DFT results

formula & space group & system & theory & remark & result \\
\hline
C49 hafnium disilicide(001) surface & Cmcm & thickness t = 9.1 Å & PET-OMat-S (machine-learned potential) & - & surface formation energy 1.52 J m-2 \\
monoclinic GaIn$_2$As$_3$ & Cm & - & DFT-PBE & - & a 15.86 angstrom; lattice parameter b 4.258 angstrom; length of lattice vector c 10.18 angstrom \\
trigonal SnSi$_5$C$_6$ & P3m1 & neutral missing carbon atom (site 3 of 6), pure-element reservoirs, 48-atom supercell & r2SCAN+rVV10 & doubtful: it includes the strain energy of another functional's geometry & formation energy 4.48 eV \\
CdGeI4 & Pm & sheet, 1 layer & HSE06@PBE & - & IP 6.29 eV \\